rhombohedral In4SiGe3O14 (R-3m)
functional: GGA-PBE
remark: doubtful: the cell and its end members may not have kept one structure
energy relative to the composition-weighted average of In2Ge2O7 and In2Si2O7 in their Fd-3m forms: -0.780 meV/atom